DFT results

Within ωB97X-D3(BJ), gaseous Mg(OMe) (name: methoxomagnesium) is found to have a zero-point energy of 1.116 eV, a lowest harmonic wavenumber of 93 cm-1 and a highest harmonic wavenumber of 3033 cm-1.
Within ωB97X-D3(BJ), gaseous MoCl2Br⁻ (quintet, anion of: bromodichloromolybdenum) is found to have a zero-point energy of 0.066 eV.
Within ωB97X-D3(BJ), gaseous [LiCl]2 (name: lithium chloride dimer) is found to have a zero-point energy of 0.143 eV.
gaseous RuF6⁻ (quartet, anion of: ruthenium hexafluoride) was studied in ωB97X-D3(BJ), where its zero-point energy equals 0.377 eV, its lowest harmonic wavenumber equals 198 cm-1 and its highest harmonic wavenumber equals 672 cm-1.